Simulation summary

HSE06 ΔSCF on r2SCAN geometries run on amorphous-phase InGaZnO4, In atom (neighbours O at 2.11, 2.12, 2.20 and 2.24 Å; H at 1.78 Å; nearest metal Zn at 3.01 Å; 1.78 Å from the defect) at an O vacancy holding one H (charge -1; as H on metal; the missing O was bonded to 2 In and 1 Zn; nearest metals In at 2.0 Å, In at 2.1 Å, Zn at 2.4 Å, Ga at 2.8 Å and Ga at 2.9 Å) (remark: not checked against measurements; a learned potential made the glass; metals trap two of the electrons, and in HSE06 such forms are almost never as stable as charge +1; without the cell's charged background, about 0.2 eV higher per unit of positive charge) finished: In 3d BE shift vs. mean In BE of the defect-free film = 0.13 eV